wurtzite GaN with Be on 4.17% of the cation sites and O on 4.17% of the anion sites, stress-free, Ga$_{46}$Be$_{2}$N$_{46}$O$_{2}$ SQS supercell, one configuration
functional: PBEsol
remark: not checked against measurements
static permittivity perpendicular to c (at fixed strain): 10.53
static permittivity along c (at fixed strain): 11.29

a-SiO$_{2}$ with 4.1 surface OH sites per nm², band of the Si-O stretch of O bonded to Hf and Si (mixed with the antisymmetric Hf-O stretch of O bonded to Hf and Si; Si-O stretch of OH bonded to Si; the lower in wavenumber of 2 such; one mode per cell) at the reacting site after the step O-H* + O-HfCl3* → (O)2HfCl2* + HCl (earlier: HfCl4 binds at O-H and loses Cl as HCl), 1.5 nm² supercell
functional: r²SCAN+rVV10
remark: such values missed their lab check in r2SCAN+rVV10; one small patch, and a learned potential made the glass; the product may have lower forms
harmonic wavenumber: 987 cm-1

amorphous Si2N2O with 1.7 NH2, 3.4 OH and 3.4 NH per nm², reacted hexafluoroacetylacetone (enol) (split into C5HF6O2 (with no bond to the surface) and H (on N)), adsorption density 0.85 nm⁻²
functional: r²SCAN on r²SCAN+rVV10 geometries
remark: one small patch, and a learned potential made the glass; the surface is metastable, as it has a lower form; other products may be lower
shift of the vacuum level by the adsorbate (relative to the adsorbate-free surface): 1.00 eV

electron-induced ion-pair dissociation of gaseous ZnCl$_{2}$(NH$_{3}$) into NH$_{3}$⁺ and ZnCl$_{2}$⁻
functional: r²SCAN-D4//ωB97X-D3(BJ)
remark: not checked against measurements
thermochemical threshold energy at 0 K: 9.62 eV

In_4 cluster supported on a WSe$_{2}$ monolayer, most favorable lying-down configuration
functional: r²SCAN+rVV10
shortest In-In distance within the cluster: 2.96 Å
shortest distance to a surface Se atom: 2.91 Å
net Bader charge on the cluster: 0.46 e
net Hirshfeld spin moment on the cluster: 0.0 μB
adhesion energy against the free cluster frozen in this shape (positive if bound): 1.65 eV

layered hexagonal GaN doped with 8.33 cat% La, held flat, on a wurtzite-phase (0001) template at -2% epitaxial strain, single quasirandom Ga$_{44}$La$_{4}$N$_{48}$ supercell
functional: LDA
remark: not checked against measurements
energy relative to the wurtzite film: 552.4 meV per formula unit

AlBrI$_{2}$/γ-TiAl(110) (Al-terminated)
functional: RPBE//rev-vdW-DF2
remark: the same calculation in rev-vdW-DF2 missed its lab check on binding energies; some starts fell apart, so it may be short-lived
harmonic free energy of adsorption at 10 Pa (200 °C): 0.07 eV
harmonic free energy of adsorption at 10 Pa (300 °C): 0.34 eV
harmonic free energy of adsorption at 10 Pa (400 °C): 0.61 eV

gas-phase reaction MoCl5 + cyclo[NHSiH2NHSiH2] → Mo(cyclo[NSiH2NHSiH2])Cl4 + HCl, second reactant: a molecular model of a silazane ring of two Si; surface modeled: silicon nitride
functional: r²SCAN-D4//ωB97X-D3(BJ)
remark: not checked against measurements; a structure keeps a stray imaginary mode
activation enthalpy at 298 K (from separated reactants, doublet path): -14.7 kJ/mol